Formula & Case & Theory & Remark & Core-level C 1s binding-energy shift (relative to C bonded to H, 2 C and Hf in gaseous HfCp(NMe2)3) [eV] \\
\hline
(101) surface of α-cristobalite SiO2 with a single-silanol density of 4.9 nm⁻² & C atom (in C9H17HfN2O3; bonded to H and 2 C; C-C 1.34 to 1.49 Å) of the adsorbed product of the step O-Hf(C5H5)(NMe2)2* + O3 → O-Hf(NMe2)2(C5H5O3)* (earlier: HfCp(NMe2)3 binds at O-H and loses NMe2 as HNMe2), coverage = 0.61/nm2 & HSE06 ΔSCF on r2SCAN+rVV10 geometries & not checked against measurements; the product may have lower forms & -0.62 \\